First-principles data

crystal & symmetry & theory & remark & result \\
\hline
TiRu$_2$OsAl$_2$ & Cmmm, No. 65 & r²SCAN & - & shear modulus 115 GPa; Young's modulus 296 GPa \\
Hf$_3$Ti$_3$OsBi$_2$ & P$\bar{6}$2m, No. 189 & r²SCAN & - & energy of formation -0.3 eV per atom \\
Ba$_3$GaO & Pm$\bar{3}$m, No. 221 & r²SCAN & - & net moment 0.1 μB per atom \\
ZrTaCuGeSi$_2$Se & P4/nmm, No. 129 & r²SCAN & - & energy of formation -0.7 eV per atom \\
Bi$_2$BeS$_4$ & P2$_1$/c, No. 14 & r²SCAN & - & energy of formation -0.5 eV per atom \\
Li$_2$FeTiO$_4$ & Imma, No. 74 & r²SCAN+U & - & density 4.04 g/cm³; energy above competing phases 55 meV/atom \\
orthorhombic bismuth selenide & - & r²SCAN+D4 & - & mean surface energy of the equilibrium shape 0.31 J/m²; share of the equilibrium shape on its main form of face 41 %; flatness of the equilibrium shape 1.41; elongation of the equilibrium shape 1.44; sphericity of the equilibrium shape 0.84; formation energy of a 5 nm particle -0.349 eV per atom \\
RbPb$_2$I$_2$Br$_3$ & I$\bar{4}$2m, No. 121 & vdW-DF3-opt2 & - & density 5.97 g/cm³; energy above competing phases 9 meV/atom \\
Sr2MoO5 & P1 & HSE06 & - & calculated band gap 3.5 eV \\
MgNi$_2$O$_3$ & P4/mmm, No. 123 & r²SCAN+U & - & density 5.73 g/cm³; energy above competing phases -1 meV/atom \\
KLaSiO$_4$(011) slab & P2$_1$/c, No. 14 & r²SCAN & on (011), next to La and O & energy of H2's fragments side by side in r2SCAN 0.19 eV \\
W3Mo22S47 & P31m & r²SCAN+rVV10 & - & energy of formation -0.9 eV per atom \\